First-principles data

According to r2SCAN, HgCa2N (Cmcm) has a volume per atom of 21.4 A^3/atom.
According to r²SCAN+rVV10, In2SrCl4 (I-42d) has a computed bandgap of 3.23 eV.